| Crystal | Case | Functional | Remark | Length of the breaking Si-H bond in the transition state [Å] | Magnitude of the TS imaginary frequency with the slab atoms held fixed [cm^-1] | net Bader charge of the adsorbate at the transition state [e] | Zero-point energy contribution to the forward activation barrier [eV] |
|---|---|---|---|---|---|---|---|
| the reaction Si3H8* → SiH3SiHSiH3* + H* on Co/Si-terminated CoSi(100) precovered with 3.4 CH2CHCH2 per nm² | 1.17 nm² cell | rev-vdW-DF2 | the layer rearranges into a higher form than its reference, and a lower one may exist | 2.52 | 486 | -0.14 | -0.06 |